N2OTi2 (space group Cmc21, #36); PBE; D_calc: 2.779 g/cm³; nearest-neighbor distance averaged over all atoms: 1.860 angstrom; lattice constant a: 10.10 angstrom; cell length b: 6.051 angstrom; c-axis lattice parameter: 5.466 angstrom; ⟨d⟩ from the Ti site to its 4 NNs: 1.896 angstrom
CSiSnTi (space group P3m1, #156); MS2; density of states within about 0.2 eV of the Fermi energy: 0.607 states/eV per atom; average band velocity magnitude at EF: 2.276 10⁵ m/s; near-EF spin polarization: 15.99 %; highest spin magnetic moment among all atomic sites: 0.206 μ_B
Ba2O9SrTi3 (space group Cmmm, #65), -0.8% strain applied along the [100] axis; r²SCAN; cell volume per atom: 12.5 Å³ per atom
TiSi (space group Pm-3m); LDA; density of states within about 0.2 eV of the Fermi energy: 1.533 states/eV per atom; average band velocity magnitude at EF: 2.659 10⁵ m/s; energy per atom referenced to the Pnma structure: 511.9 meV/atom
HfPtSe4 (space group C2/m, #12), (100) in-plane biaxial strain of +1%; vdW-DF-C09; computed band-gap energy: 0.00 eV
NbTe2, sheet; LDA+SOC; computed band-gap energy: 0.00 eV
BaLa2O6Zr (space group P21/c, #14), -2% strain applied along the [010] axis; PBEsol; energy difference ΔE with respect to the unstrained lattice: 1.088 meV/atom; uniaxial stress (tension positive): -0.982 GPa
PtPdS4, sheet, +3% biaxial strain in its plane; PBE; electron affinity (EA): 5.26 eV